Calculated properties

## Si1 Ti1 (Pnma, #62), free-standing [100] nanowire (d = 1.02 nm), 36 atoms per repeat, as Ti18Si18
r2SCAN results
remark: magnetic here, unlike the bulk, perhaps spuriously
average bond length change upon relaxation from the ideal cut: -0.8 %
maximum wire width measured from nucleus to nucleus: 9.2 Å

## Si2 Zr1 (Cmcm, #63), free-standing [100] nanowire (d = 0.83 nm), 12 atoms per repeat, as Zr4Si8
r2SCAN results
remark: partly reconstructed from the ideal cut
average bond length change upon relaxation from the ideal cut: 3.3 %
maximum wire width measured from nucleus to nucleus: 7.5 Å